LDA run on MgB2H8 in P42nm, +0.5% biaxial strain in the (100) plane finished: mh* (harmonic average over directions) = 1.824 m_0